Si0.5Ge0.5(100) carrying OH on the Si and H on the Ge of each dimer, alternately on either side of the row, reaction O-H* + Ru(tmm)(CO)3 → O-Ru(CO)3(tmm·H)* (Ru(tmm)(CO)3 = tricarbonyl(trimethylenemethane)ruthenium), lateral cell area 1.22 nm², under 10 Pa of gas; transition-state theory on r2SCAN+rVV10 (remark: this method missed its lab check on sticking probabilities; a lower path may exist; one random arrangement of the alloy; the product can fall back, so it assumes a further step that takes 1 s; the saddle covers only part of the step; the saddle may be that of another motion); log10 of the net rate per site in s⁻¹ at 150 °C, ignoring competing reactions: -7.1; log10 of the net rate per site in s⁻¹ at 250 °C, ignoring competing reactions: -8.3; log10 of the net rate per site in s⁻¹ at 350 °C, ignoring competing reactions: -9.3; log10 of the net rate per site in s⁻¹ at 450 °C, ignoring competing reactions: -10.0
clean Cu(111) surface, dicarbonyl(cyclopentadienyl)cobalt adsorbed on a full inhibitor layer of acetic acid (bound by AcOH → C2H3O2* + ½ H2; 6.7 per nm²), supercell area of 1.48 nm²; transition-state theory on optB88-vdW//r2SCAN+rVV10 (remark: not checked against measurements; with estimated vibrations); log10 of the rate constant for non-dissociative desorption in s⁻¹ at 150 °C: 11.7; log10 of the rate constant for non-dissociative desorption in s⁻¹ at 250 °C: 12.8
a-SiO2 (4.1 OH/nm²), reaction AlH3(NMe3) → AlH3* + NMe3 (AlH3(NMe3) = trihydrido(trimethylamine)aluminium), supercell area of 1.45 nm²; r2SCAN+rVV10 (remark: not checked against measurements; one patch of a glass that a learned potential made; the slab has a lower form); reaction energy before product desorption, relative to the separated reactants: -0.30 eV; ΔE_rxn (separated reactants → separated products): 0.27 eV; gaseous product desorption energy: 0.58 eV
bare TiN(100) slab, reaction C4H7O* + H2O → butanal + OH* at a full inhibitor layer of butanal (bound by butanal → C4H7O* + ½ H2; 5.6 per nm²), supercell area of 1.78 nm²; rev-vdW-DF2//r2SCAN+rVV10 (remark: r2SCAN+rVV10 missed its lab check on layers' densities and losses; includes a rearrangement of the surface); surface reaction barrier starting from the adsorbed state: 0.69 eV
clean Ru(10-10) surface, reaction RuO4 → RuO3* + O*, supercell area of 0.92 nm²; r2SCAN+rVV10 (remark: not checked against measurements; other bonds change too; r2SCAN+rVV10's magnetism here may be an artefact); reaction energy before product desorption, relative to the separated reactants: -7.50 eV
bare W(110), MoCl5 adsorbed on a full inhibitor layer of aniline (bound by aniline → C6H6N* + ½ H2; 2.7 per nm²), 1.48 nm² cell; rev-vdW-DF2//r2SCAN+rVV10 (remark: not checked against measurements; the inhibitors move aside, over an unknown barrier); energy change on adsorption of the intact molecule (negative if bound): -3.38 eV
amorphous HfO2 with no terminating surface groups, reaction Ru(EtCp)2 → Ru(EtCp)* + EtCp* (Ru(EtCp)2 = bis(ethylcyclopentadienyl)ruthenium), supercell area of 1.19 nm²; ωB97M-V//r2SCAN+rVV10 (remark: not checked against measurements; one patch of a glass that a learned potential made); energy of the adsorbed products relative to the separated reactants, with surface annealing: -0.82 eV
β-Si3N4(0001) with 6.0 OH and 6.0 NH per nm², carrying the product of O-H* + Ru(cymene)(chd) → O-Ru(cymene)(chd·H)*, H2 adsorbed, supercell area of 1.50 nm²; rev-vdW-DF2//r2SCAN+rVV10 (remark: not checked against measurements; the slab has a lower form); energy change on adsorption of the intact molecule (negative if bound): -0.09 eV
uncovered Cu(111) compared with a SiOCH surrogate, methylated amorphous SiO2 carrying 2.8 Si-bound CH3 and 1.4 OH per nm², initial uptake of dicarbonyl(cyclopentadienyl)cobalt with no inhibitor, p_precursor = 10 Pa; transition-state theory on rev-vdW-DF2//r2SCAN+rVV10 (no better than guessing on published processes) (remark: this method missed its lab check on sticking probabilities; first steps on ideal surfaces, not a film's selectivity; one patch of a glass that a learned potential made; the limits are for a further step that takes 1 s or no time; the slab may have a lower form; this approach missed its lab check on selectivity; uptake on Cu(111) may be too high); lower bound on log10(r_uptake on Cu(111) / r_uptake on SiOCH) at 150 °C: 13.1; lower bound on log10(r_uptake on Cu(111) / r_uptake on SiOCH) at 350 °C: 6.9; upper limit of log10(R_Cu(111)/R_SiOCH) for uptake at 150 °C: 18.3; upper limit of log10(R_Cu(111)/R_SiOCH) for uptake at 350 °C: 13.4
clean Mo(110) surface, reaction C12H28NSi* → CH2* + C11H26NSi* at a full inhibitor layer of (dimethylamino)dimethyl(octyl)silane (bound by SiMe2(nOct)(NMe2) → SiC12H28N* + ½ H2; 2.6 per nm²), supercell area of 1.54 nm²; optB88-vdW//r2SCAN+rVV10 (remark: r2SCAN+rVV10 missed its lab check on layers' densities and losses; the products may lie far above their lowest places); ΔE_rxn (adsorbed products): 0.38 eV
clean Rh(111) surface, reaction [C6H5N]H* + Ru(EtCp)2 → [C6H5N]Ru(EtCp)* + EtCpH (Ru(EtCp)2 = bis(ethylcyclopentadienyl)ruthenium) at a full inhibitor layer of aniline (bound by aniline → C6H6N* + ½ H2; 3.0 per nm²), less one molecule per cell,, lateral cell area 0.99 nm², under 10 Pa of gas; transition-state theory on rev-vdW-DF2//r2SCAN+rVV10 (remark: not checked against measurements; an unconfirmed saddle; its electronic state is in doubt; r2SCAN+rVV10's magnetism here may be an artefact; with estimated vibrations); log10 of the first-order rate constant for reaction of the adsorbed species, in s⁻¹, at 250 °C: -7.9
hydroxylated monoclinic ZrO2(-111), with 4.5 bridging OH per nm², reaction O-H* + Zr(NMe2)4 → O-Zr(NMe2)3* + HNMe2 (Zr(NMe2)4 = tetrakis(dimethylamido)zirconium) at a full inhibitor layer of aniline (bound by aniline + OH* → C6H6N* + H2O; 2.3 per nm²), less one molecule per cell,, 1.33 nm² cell; optB88-vdW//r2SCAN+rVV10 (remark: not checked against measurements; other bonds change too); ΔE_TS (vs. separated reactants): -2.12 eV; surface reaction barrier starting from the adsorbed state: -0.04 eV; E_TS(inhibited) − E_TS(uninhibited), each at its best site: 0.22 eV; reaction energy before product desorption, relative to the separated reactants: -2.32 eV; ΔE_rxn (separated reactants → separated products): -2.31 eV